First-principles data

When a Zn atom (bonded to 5 O; 3.87 Å from the defect) at interstitial H (charge -1; as a hydroxyl; nearest metals Zn at 2.2 Å, Zn at 2.3 Å, In at 2.5 Å, In at 2.6 Å and In at 2.7 Å) in a-InGaZnO4 model prepared by cooling at 270 K/ps is calculated with DFT-r2SCAN (remark: such values missed their lab check; a learned potential made the glass; metals trap two of the electrons, and in HSE06 such forms are almost never as stable as charge +1; includes a lasting rearrangement of the glass), the ⁶⁷Zn quadrupolar coupling constant C_Q is 20.4 MHz and the η (EFG) is 0.23.
We ran DFT-r2SCAN on a Zn atom (bonded to 4 O; 3.84 Å from the defect) at an O vacancy (charge 0; the missing O was bonded to 1 In, 1 Ga and 2 Zn; nearest metals Ga at 1.7 Å, In at 1.9 Å, Zn at 2.4 Å, Zn at 2.9 Å and Zn at 2.9 Å) in In-Ga-Zn oxide (amorphous, 3:1:2 metal atomic ratio) (remark: such values missed their lab check; a learned potential made the glass; includes a lasting rearrangement of the glass) and found that its ⁶⁷Zn quadrupolar coupling constant C_Q is 22.5 MHz and its η (EFG) is 0.81.